Simulation summary

formula  symmetry  system  method  remark  result
intermetallic Ta₂NbRu₃  P4/mmm  (110) surface, 4.3 Å slab  PW91  doubtful: it includes the strain energy of another functional's geometry  surface energy 2.38 J/m²
open-framework Si (Si24)  -  (001) surface, H-capped slab of thickness 19.0 Å  MACE-MPA-0 (machine-learned potential)  -  surface energy relative to the bulk and H2 molecules 0.090 J/m²
HfTi  C2/m  -  DFT (PBEsol)  -  density 9.811 g/cm³; mean distance to the nearest neighbour 2.933 Å; lattice constant a 10.89 Å; lattice constant b 3.060 Å; lattice constant c 5.211 Å; β of the conventional cell 118.1 °
W₂MoSi₆ (tungsten molybdenum silicide)  Fmmm  -  DFT (PBE)  -  lattice constant a 4.562 Å; lattice constant b 7.869 Å; lattice constant c 13.68 Å
CoCuSi₂ (cobalt copper silicide)  Pmn2₁  (100) surface, 6.8 Å slab  DFT (PBEsol)  -  work function 4.84 eV
CdI2-type I₂Mg  -  two-dimensional structure, layer count 1  DFT-LDA  -  calculated smallest direct gap 3.877 eV
WSeTe  R3m  sheet, 3 layers  PBE+D3(BJ)  doubtful: the gap is so narrow that the bands may be crossed or inverted  calculated smallest direct gap 0.209 eV
W₂MoCrN₄ (tungsten molybdenum chromium nitride)  P-3m1  O at the N position (next to 3 Cr and 3 W), 6.25% O substitution  DFT (PBEsol)  doubtful  density of states within about 0.4 eV of the Fermi level 0.531 states/eV per atom